[MS-PBEl] Y2SiS(001) surface (No. 141), 11.3 Å thin film (remark: doubtful: it includes the strain energy of another functional's geometry): surface energy σ = 0.67 J/m^2
[DFT-LDA] UPb2 (Cmmm), (100) surface, 9.0 Å film (remark: doubtful: it includes the strain energy of another functional's geometry): surface energy σ = 0.67 J/m^2